DFT results

Cu2MnSiS4 in #121
functional: PET-OMat-S (machine-learned potential)
single-crystal elastic constant C44: 41.63 GPa
VRH Poisson's ratio: 0.319
longitudinal sound velocity vl (polycrystalline): 5.707 km/s
S-wave velocity of the polycrystalline material: 2.940 km/s
θD from elastic constants: 370.4 K

CsSrCaO6I in #146
functional: r2SCAN
single-crystal elastic constant C44: 27.40 GPa
ΔH_mix relative to CsSr2O6I (R3) and CsCa2O6I (R3): -9.226 meV atom⁻¹
VRH Poisson's ratio: 0.329
longitudinal sound velocity vl (polycrystalline): 4.826 km/s
S-wave velocity of the polycrystalline material: 2.437 km/s
θD from elastic constants: 315.5 K